Simulation summary

When La4NiPdN4 (lanthanum nickel palladium nitride) (space group #65) is calculated with PBEsol+DMFT, the largest persistent d-electron local moment in the paramagnet is 0.000 Bohr magnetons, the max. instantaneous d moment is 0.783 Bohr magnetons and the quasiparticle mass renormalization is 1.010.
We ran r²SCAN on the Zr-Ir-Al compound ZrIrAl (space group #189) and found that its crystallographic density Dx is 9.905 g cm⁻³, its mean distance to the closest neighbouring atom is 2.659 Å, its a is 7.021 Å, its c-axis lattice parameter is 3.657 Å and its Al-site bond length averaged over the 4 nearest neighbours is 2.608 Å.